compound & theory & result \\
\hline
pseudomorphic Pt on clean TaC(100) & r2SCAN+rVV10 & biaxial misfit strain (positive if stretched) (against its own fcc (100)) 13.4 %; biaxial misfit strain (positive if stretched) (against bcc (100) at the same volume per atom) 1.1 % \\
pseudomorphic Nb on clean TaC(100) & r2SCAN+rVV10 & biaxial misfit strain (positive if stretched) (against its own bcc (100)) -4.4 % \\
pseudomorphic Ti on 1L-WSe$_{2}$ & r2SCAN+rVV10 & biaxial misfit strain (positive if stretched) (against its own hcp (0001)) 12.7 % \\
pseudomorphic Ir on the bare Ti-face of TiN(111) & r2SCAN+rVV10 & biaxial misfit strain (positive if stretched) (against its own fcc (111)) 10.2 % \\
pseudomorphic Ta/Au(110) & r2SCAN+rVV10 & biaxial misfit strain (positive if stretched) (against fcc (110) at the same volume per atom) -1.2 % \\
pseudomorphic Nb/Rh(100) & r2SCAN+rVV10 & biaxial misfit strain (positive if stretched) (against its own bcc (100)) -18.7 %; biaxial misfit strain (positive if stretched) (against fcc (100) at the same volume per atom) -8.7 % \\
pseudomorphic Al on Ir(111) & r2SCAN+rVV10 & biaxial misfit strain (positive if stretched) (against its own fcc (111)) -3.9 % \\
pseudomorphic Ru on Co(0001) & r2SCAN+rVV10 & biaxial misfit strain (positive if stretched) (against its own hcp (0001)) -8.6 % \\
pseudomorphic Pd/Ir(111) & r2SCAN+rVV10 & biaxial misfit strain (positive if stretched) (against its own fcc (111)) -1.5 % \\
pseudomorphic Al/W(100) & r2SCAN+rVV10 & biaxial misfit strain (positive if stretched) (against its own fcc (100)) 12.1 %; biaxial misfit strain (positive if stretched) (against bcc (100) at the same volume per atom) -0.2 % \\